When Te in 2 µm thick Si doped to 8 × 10¹⁵ cm⁻³ is calculated with PBE plus HSE06's difference at one k-point, with HSE06 band edges, the Et − Ev of the first level is 0.643 eV and the last level's depth below the conduction band minimum is 0.210 eV.